First-principles data

formula	case	theory	remark	result
corundum (Al₂O₃)	C_O	DD-RSH-CAM	the carriers may be the host's own; a charge may not be stable; the host's gap may be too wide	(5+/4+) level relative to the valence band maximum 2.12 eV; (5+/4+) level's depth below the conduction band minimum 7.87 eV
vapor-phase GeH₄ addition to RuO₄ producing RuO₂(GeH₃O)(OH)	-	CCSD(T)//ωB97X-D3(BJ)	not checked against measurements; its basis overbinds saddles with such heavy atoms, so the barrier is probably too low	ΔH‡ (298 K, singlet path, vs. separated reactants) 25.2 kJ mol⁻¹
Ti-substituted 3C-SiC (F-43m) at a doping level of 3.0×10²¹ atoms/cm³ (6.25% of Si lattice positions)	neutral dopants in a periodic supercell, undoped r2SCAN lattice parameters, without SOC	LAK on r²SCAN geometries	not checked against measurements	number of free carriers per dopant atom in the host bands 0.00
H₂(ads) on Mo₃Si(110) with Si termination and a precoverage of 8.9 Si/nm²	in-plane cell area 1.35 nm²	optB88-vdW//rev-vdW-DF2	the same calculation in rev-vdW-DF2 missed its lab check on clean surfaces; it binds differently on the clean surface	ΔE_ads relative to the clean surface (positive = weaker adsorption) 0.23 eV